First-principles data

formula	system	method	remark	result
H-passivated GaN(0001) (2×2) surface with N adatoms	neutral Sb atom on N's site, slab model with a 1.05 nm² lateral cell	HSE06-D3(BJ)//r²SCAN+rVV10	r2SCAN+rVV10 missed its lab check; includes a rearrangement of the surface	energy of segregation from the sixth atomic layer into an adatom's place, negative when favourable -5.50 eV; segregation energy from the sixth atomic layer to the second atomic layer, negative if favourable -6.28 eV; fourth-layer segregation energy, referenced to the sixth layer, negative if favourable -0.55 eV
clean Ge(111)-2×2 with adatoms	neutral Sn atom on Ge's site, 1.66 nm² cell	HSE06-D3(BJ)//r²SCAN+rVV10	r2SCAN+rVV10 missed its lab check	energy of segregation from the sixth atomic layer into an adatom's place, negative when favourable -0.57 eV; segregation energy from layer 6 to an outermost-layer site under an adatom, negative if favored -0.32 eV; E_seg, 6th atomic layer → surface-layer 3-fold site, negative if favorable -0.23 eV; segregation energy from the sixth atomic layer to the second atomic layer, negative if favourable -0.27 eV; 6th-to-3rd-layer segregation energy, negative when segregation is favoured -0.13 eV